## CH3CH2CH2C adsorbed on Ru(10-11)
rev-vdW-DF2 results
shortest adsorbate-to-substrate C–Ru bond distance: 2.13 Å
longest C-C bond length in the adsorbate: 1.53 Å

## Ru(acac)3 adsorbed on Ru/Si-terminated CsCl-type RuSi(110), acac: acetylacetonate
rev-vdW-DF2 results
shortest adsorbate-to-substrate C–Ru bond distance: 2.20 Å
shortest adsorbate-to-substrate O–Si bond distance: 1.80 Å
shortest adsorbate-to-substrate O–Ru bond distance: 2.20 Å
longest C-C bond length in the adsorbate: 1.52 Å
d$_{max}$(Ru-O) within the adsorbate: 2.08 Å
d$_{max}$(C-O) within the adsorbate: 1.43 Å